First-principles data

Ni<sub>3</sub>Sn<sub>4</sub> (C2/m, no. 12) by r²SCAN (remark: not checked against measurements) => total Fermi surface area, summed over both spins 21.5 Å⁻², average carrier speed at the Fermi level 6.95 ×10⁵ m/s, DOS at E<sub>F</sub> 0.380 states/(eV atom)